When SiCl4 on Si-terminated tetragonal WSi2(112) with 8.0 preadsorbed Cl atoms per nm² (1.24 nm² cell) is calculated with rev-vdW-DF2 (remark: the surface itself rearranges; the layer has a lower arrangement that the search missed; may include a further rebuilding of the surface), the net Bader charge on the adsorbate is 0.00 e, the work function change on adsorption is 0.00 eV and the highest harmonic wavenumber of the adsorbate is 593 cm-1.
When SiMe2Cl2 adsorbed on Si(111), with one H on each top Si atom (coverage 0.87 per nm², intact) is calculated with r2SCAN+rVV10, the net Bader charge on the adsorbate is -0.01 e and the vacuum level shift on adsorption is -0.47 eV.
We ran r2SCAN+rVV10 on acetone adsorbed on bare monoclinic ZrO2(-111) (coverage 0.75 per nm², intact) (remark: a bond of the surface opens) and found that its net Bader charge on the adsorbate is -0.10 e and its vacuum level shift on adsorption is -0.19 eV.
We ran rev-vdW-DF2 on CH3 adsorbed on Ru/Si-terminated CsCl-type RuSi(110) precovered with 13.4 O per nm² (0.97 nm² cell) (remark: the surface itself rearranges; the layer rearranges into a lower form than its reference; an adsorbed state may be short-lived; the layer has a lower arrangement that the search missed; may include a further rebuilding of the surface) and found that its net Bader charge on the adsorbate is -0.61 e, its work function change on adsorption is -0.37 eV and its highest harmonic wavenumber of the adsorbate is 3040 cm-1.